TASK gives V_O with added H near the a-Al2O3/a-InGaZnO4 interface (1.2 Å into the amorphous Al2O3 from interface 1) (remark: one site in one model; shallow levels aren't counted; the passivant doesn't stay bonded at the defect; includes a wider rearrangement of the stack) an equilibrium charge state for E_F = E_VBM of a-InGaZnO4 of 3 e and an equilibrium defect charge in the n-type limit, E_F = E_C of amorphous InGaZnO4 of 1 e.
HSE06 hybrid DFT gives an O vacancy decorated with 2 H near the interface of amorphous SiO2 on amorphous InGaZnO4 (model no. 2) (5.7 Å into the amorphous SiO2 from interface 1) (remark: one site in one model; shallow levels aren't counted; the passivant doesn't stay bonded at the defect; includes a wider rearrangement of the stack; its depth differs with its charge) an equilibrium charge state for E_F = E_VBM of a-InGaZnO4 of 4 e and an equilibrium defect charge in the n-type limit, E_F = E_C of amorphous InGaZnO4 of 0.00 e.